Computed values

| Formula | Symmetry | System | Method | Remark | Result |
|---|---|---|---|---|---|
| WNbGe$_{2}$Si$_{2}$ | #12 | - | r²SCAN | - | average DOS within approximately ±0.2 eV of the Fermi level 0.244 states/eV per atom |
| SnAu$_{2}$Lu$_{2}$ (1 0 1) | #136 | film 10.5 angstroms in thickness | HISS | - | average DOS within approximately ±0.2 eV of the Fermi level 0.359 states/eV per atom |
| Ir$_{3}$HfSc$_{2}$ (1 1 0) | #123 | film 8.8 angstroms in thickness | vdW-DF3-opt2 | doubtful | average DOS within approximately ±0.2 eV of the Fermi level 0.696 states/eV per atom |
| Zr2ZnAl | Amm2 | - | HSE12s | - | average DOS within approximately ±0.2 eV of the Fermi level 0.687 states/eV per atom; ⟨v$_{F}$⟩ 4.439 10⁵ m/s |
| BaPdP | P-6m2 | (11-20) surface, 10.4 Å film | optB88-vdW | - | average DOS within approximately ±0.2 eV of the Fermi level 0.777 states/eV per atom |
| PtCoGe | P3m1 | - | BEEF-vdW | - | average DOS within approximately ±0.2 eV of the Fermi level 0.682 states/eV per atom; spin polarization near the Fermi level -22.67 %; largest on-site spin moment 0.851 μ_B |
| Al$_{2}$CuNiLa (1 0 0) | #129 | film 4.2 angstroms in thickness | GGA-PBEsol | doubtful | average DOS within approximately ±0.2 eV of the Fermi level 0.737 states/eV per atom |
| Ir3CoSi2 | Pmc21 | (110) surface, 3.5 Å film | HSEsol | - | average DOS within approximately ±0.2 eV of the Fermi level 0.441 states/eV per atom; spin polarization near the Fermi level 19.46 %; largest on-site spin moment 2.283 μ_B |
| Au$_{3}$Pd$_{2}$La$_{2}$ | #12 | - | LDA | - | average DOS within approximately ±0.2 eV of the Fermi level 0.449 states/eV per atom |
| GaCuPt$_{2}$Sr | #119 | - | r²SCAN+SOC | - | average DOS within approximately ±0.2 eV of the Fermi level 0.406 states/eV per atom |
| In$_{7}$Ir$_{2}$Ca (1 0 0) | #139 | film 9.1 angstroms in thickness | r²SCAN+SOC | - | average DOS within approximately ±0.2 eV of the Fermi level 0.562 states/eV per atom |
| Ti2Pd2In | P4/mbm | (100) surface, 11.0 Å film | HISS | - | average DOS within approximately ±0.2 eV of the Fermi level 0.501 states/eV per atom |
| Y$_{2}$Mg | #63 | - | GGA-PBEsol | - | average DOS within approximately ±0.2 eV of the Fermi level 1.130 states/eV per atom |
| CuHfGe$_{2}$ (1 0 0) | #129 | film 9.4 angstroms in thickness | GGA-PBEsol | - | average DOS within approximately ±0.2 eV of the Fermi level 0.536 states/eV per atom |
| AlAg$_{6}$ | #148 | - | MS0 | - | average DOS within approximately ±0.2 eV of the Fermi level 0.302 states/eV per atom |
| W$_{3}$Ti$_{2}$ | - | (0001)-cut slab, around 9 Å thick, {111} surface in the parent cubic setting, substitutional Ta on the outermost Ti sites | HSE | - | average DOS within approximately ±0.2 eV of the Fermi level 0.510 states/eV per atom |